1. TiMnPd$_{2}$ [I4/mmm, #139]: r²SCAN volume per atom 15.0 Å^3/atom
2. NaGe [C2/c]: r²SCAN electron effective mass 0.27 m₀
3. Ag$_{2}$AuGe [F$\bar{4}$3m, #216]: r²SCAN σ$_{abs}$/V for a small spherical nanoparticle in water at λ = 400–700 nm 13 μm²/μm³, σ$_{abs}$/V for a small spherical nanoparticle in water at λ = 700–1350 nm 3.3 μm²/μm³
4. Pr2Si2O7 [P21/c]: r²SCAN energy separation between the two highest valence bands 0.00 eV
5. PuTaO$_{6}$ [C2/m, #12]: r²SCAN splitting between the top valence band and the next same-spin band 0.03 eV
6. SrLaMnTiO$_{6}$ [P1, #1]: r2SCAN+U E above hull 22 meV atom⁻¹, density ρ 5.84 g/cm³
7. RbBeInBr$_{4}$ [P2$_{1}$/m, #11]: HSE06 computed bandgap energy 4.28 eV
8. CaSc$_{2}$Mg [P4mm, #99]: r²SCAN unscreened free-carrier plasma energy ħω_p 2.62 eV, smallest eigenvalue of the unscreened plasma frequency tensor 2.01 eV, energy of the lowest plasmon mode 11.19 eV, −Re(ε)/Im(ε) at a wavelength of 633 nm 0.41, α$_{s}$ (opaque sample) 40 %, visible light transmittance of a 10 nm film 32 %
9. BaAu$_{2}$Zn$_{9}$ [I4$_{1}$/amd, #141]: r²SCAN first-neighbor distance r(Au–Zn) 2.64 Å, first-neighbor distance r(Ba–Zn) 3.41 Å
10. Zn$_{2}$TeF$_{8}$ [C2/m, #12]: HSE06 computed smallest valence-to-conduction band separation at the same k-point 4.52 eV, computed band-gap energy (incl. SOC) 3.80 eV, computed lowest direct bandgap including spin-orbit interaction 4.45 eV
11. Ba$_{2}$IrAuZn$_{6}$ [Fm$\bar{3}$m, #225]: r²SCAN Fermi-level density of states g(E$_{F}$) in the presence of SOC 0.32 per eV per atom
12. Pd$_{2}$Cu$_{2}$Au$_{7}$ [Immm, #71]: r²SCAN Cu-site V$_{zz}$ -1.09 ×10²¹ V/m², Cu-site field-gradient asymmetry parameter 0.60, abs(C$_{Q}$) for Cu 5.78 MHz, highest ν$_{NQR}$(Cu) 3.06 MHz